Calculated properties

compound	case	theory	remark	stable charge from the valence band maximum to the conduction band minimum of GaN [e]
Si dangling bond with N_3 back-bonding and an added F, near the Si3N4/GaN interface on the polar faces	5.1 Å into the amorphous Si3N4 from interface 2, the N face, (000-1), of GaN against Si3N4	HISS	one site in one model; shallow levels aren't counted; a lower structure may be missing	0.00